Simulation summary

Compound  Case  Functional  Remark  Quadrupole coupling C_Q of ¹⁷O [MHz]
amorphous oxide with a metal composition of In:Ga:Zn = 2:1:2  O atom (bonded to 2 In and 2 Zn at 1.94 to 2.33 Å), sample 4, generated by quenching, no defect introduced  LAK on r²SCAN geometries  such values missed their lab check; a learned potential made the glass  3.16
a-In-Ga-O (cation ratio In:Ga = 1:1)  O atom (bonded to 3 In and 1 Ga; to 2 In and 1 Ga without the defect; 3.09 Å from the defect) at an O vacancy holding two H (charge +2; as one H on metal and a hydroxyl; the missing O was bonded to 1 In and 2 Ga; nearest metals In at 2.0 Å, Ga at 2.2 Å, Ga at 2.2 Å, Ga at 3.2 Å and In at 3.3 Å)  HSE06 on r²SCAN geometries  such values missed their lab check; a learned potential made the glass; the structure isn't a minimum in HSE06  2.37
amorphous oxide with a metal composition of In:Ga:Zn = 5:1:6  O atom (bonded to 3 In and 1 Zn; 3.32 Å from the defect) at an O vacancy holding one H (charge +1; as H on metal; the missing O was bonded to 2 In and 2 Zn; nearest metals Zn at 2.0 Å, In at 2.3 Å, Zn at 2.4 Å, In at 2.5 Å and Zn at 2.9 Å)  LAK on r²SCAN geometries  such values missed their lab check; a learned potential made the glass  -2.19
amorphous oxide with a metal composition of In:Ga:Zn = 2:1:1  O atom (bonded to 2 In and 1 Ga at 1.80 to 2.19 Å), sample 7, generated by quenching, no defect introduced  LAK on r²SCAN geometries  such values missed their lab check; a learned potential made the glass  5.30
amorphous In-Ga-Zn oxide (In:Ga:Zn = 1:3:2)  O atom (bonded to 2 In and 1 Zn; 2.55 Å from the defect) at an O vacancy (charge +2; the missing O was bonded to 1 In, 1 Ga and 1 Zn; nearest metals In at 2.2 Å, Ga at 2.5 Å, Zn at 2.7 Å, Zn at 3.0 Å and Ga at 3.8 Å)  HSE06 on r²SCAN geometries  such values missed their lab check; a learned potential made the glass; includes a lasting rearrangement of the glass  6.26
amorphous oxide with a metal composition of In:Ga:Zn = 2:2:1  O atom (bonded to 2 In and 1 Ga; 2.97 Å from the defect) (the higher in coupling of 2 such) at interstitial H (charge -1; as H on metal; nearest metals In at 1.9 Å, In at 2.0 Å, In at 2.8 Å, In at 3.1 Å and In at 3.4 Å)  LAK on r²SCAN geometries  such values missed their lab check; a learned potential made the glass; usually not the lowest form at this charge  4.93
amorphous InGaZnO4  O atom (bonded to 3 In and 1 Zn; 3.19 Å from the defect) at interstitial H (charge -1; as a hydroxyl; nearest metals Zn at 2.4 Å, Zn at 2.4 Å, Zn at 2.4 Å, Zn at 2.9 Å and Zn at 3.0 Å)  HSE06 on r²SCAN geometries  such values missed their lab check; a learned potential made the glass; metals trap two of the electrons, and in HSE06 such forms are almost never as stable as charge +1; includes a lasting rearrangement of the glass; the sign means little, as η is near 1  2.95
amorphous oxide with a metal composition of In:Ga:Zn = 3:1:2  O atom (bonded to 3 In and 1 Zn at 1.99 to 2.20 Å), sample 1, generated by quenching, no defect introduced  r²SCAN with semicore states  such values missed their lab check; a learned potential made the glass  -1.84